Calculated properties

| Compound | System | Theory | Remark | Result |
|---|---|---|---|---|
| low-density a-InGaZnO4 (ρ = 5.53 g/cm³) | Ga atom (bonded to 4 O; 3.87 Å from the defect) at an O vacancy (charge +2; the missing O was bonded to 3 Ga and 1 Zn; nearest metals Ga at 2.1 Å, Zn at 2.3 Å, Ga at 2.4 Å, Ga at 2.4 Å and Ga at 3.1 Å) | HSE06 on r²SCAN geometries | such values missed their lab check; a learned potential made the glass | C_Q(⁷¹Ga) 22.3 MHz |
| amorphous Ga-Zn oxide (Ga:Zn = 5:1) | Ga atom (bonded to 5 O; to 6 O without the defect; 2.12 Å from the defect) at an O vacancy (charge +2; the missing O was bonded to 3 Ga and 1 Zn; nearest metals Ga at 2.1 Å, Ga at 2.3 Å, Ga at 2.8 Å, Zn at 2.9 Å and Ga at 3.1 Å) | LAK on r²SCAN geometries | such values missed their lab check; a learned potential made the glass; includes a lasting rearrangement of the glass | C_Q(⁷¹Ga) 21.2 MHz |
| amorphous mixed oxide of indium, gallium and zinc in the atomic proportions 1:3:2 | Ga atom (bonded to 4 O at 1.79 to 1.93 Å), defect-free quenched configuration #3 | DFT (r2SCAN) | such values missed their lab check; a learned potential made the glass | C_Q(⁷¹Ga) -21.9 MHz; asymmetry ηQ of the quadrupole coupling tensor 0.25 |
| a-Ga2O3 | Ga atom (bonded to 5 O; 3.06 Å from the defect) at interstitial H (charge +1; as a hydroxyl; nearest metals Ga at 2.3 Å, Ga at 2.4 Å, Ga at 2.5 Å, Ga at 2.7 Å and Ga at 3.1 Å) | HSE06 on r²SCAN geometries | such values missed their lab check; a learned potential made the glass | C_Q(⁷¹Ga) -19.2 MHz |
| amorphous In-Ga-O with In:Ga = 1:2 | Ga atom (bonded to 4 O; 3.97 Å from the defect) at an O vacancy (charge +2; the missing O was bonded to 4 Ga; nearest metals Ga at 2.1 Å, Ga at 2.1 Å, Ga at 2.1 Å, Ga at 2.2 Å and Ga at 3.3 Å) | DFT (r2SCAN) | such values missed their lab check; a learned potential made the glass | C_Q(⁷¹Ga) -11.9 MHz; asymmetry ηQ of the quadrupole coupling tensor 0.57 |